## tetragonal SnTiO3
rVV10 results
elastic stiffness coefficient c13: 52.98 GPa
elastic stiffness coefficient c33: 56.32 GPa
elastic stiffness coefficient c44: 29.44 GPa
isotropic Poisson ratio (VRH): 0.275